According to optB88-vdW, the (110) face of Al$_3$Pt$_2$Rh (#123) (6.2 Å film) has a density of states within about 0.2 eV of the Fermi energy of 0.434 states/eV per atom.
At the HSE06 level, the (010) surface of Sc3RhCo2Ge3 (Amm2) (5.5 Å film) shows a density of states within about 0.2 eV of the Fermi energy of 0.321 states/eV per atom, a spin polarization ratio near the Fermi energy of 6.22 % and a largest single-site spin moment (m$_{max}$) of 1.904 μ_B.
According to vdW-DF3-opt2, AlHf$_2$C MAX phase has a density of states within about 0.2 eV of the Fermi energy of 0.309 states/eV per atom.
At the r2SCAN level, the (11-20) face of Ga$_3$Co$_4$Mg (#166) (8.1 Å film) shows a density of states within about 0.2 eV of the Fermi energy of 0.767 states/eV per atom.